Task: estimate the MACE-MPA-0 (machine-learned potential) result for Ti₅CrSe₆ [P3̄1m] (remark: doubtful: the cell and its end members may not have kept one structure).
Answer: enthalpy of mixing ΔH_mix from the P63/mmc end members TiSe and CrSe 15.55 meV/atom